Computed values

r²SCAN+U gives Mn5O8 (C2/m, monoclinic) a net magnetic moment per magnetic atom with unconstrained spin directions of 0.00 μB.
r²SCAN+U gives beta-BiFeO3 (Pnma, orthorhombic) a net magnetic moment per magnetic atom with unconstrained spin directions of 0.00 μB.
r²SCAN predicts that NdFeRu (Imma) (remark: 4f moments left out) has a net magnetic moment per magnetic atom with unconstrained spin directions of 2.88 μB and a magnetisation μ₀M with spins free to rotate of 0.62 T.
r²SCAN+U gives FeIrO4 (I41md, tetragonal) a net magnetic moment per magnetic atom with unconstrained spin directions of 0.00 μB.
r²SCAN+U predicts that wolframite-type MnMoO4 has a net magnetic moment per magnetic atom with unconstrained spin directions of 0.00 μB.
r²SCAN+U predicts that MgFe3O5 (Cmcm) has a net magnetic moment per magnetic atom with unconstrained spin directions of 0.00 μB.
r²SCAN+U gives Sr2FeAlO6 (P4/mmm, tetragonal) a net magnetic moment per magnetic atom with unconstrained spin directions of 4.13 μB.
r²SCAN+U predicts that CsNa2FeO3 (Cmcm) has a net magnetic moment per magnetic atom with unconstrained spin directions of 0.00 μB.
r²SCAN+U gives CaMoO3 (Pnma, orthorhombic) a net magnetic moment per magnetic atom with unconstrained spin directions of 0.00 μB.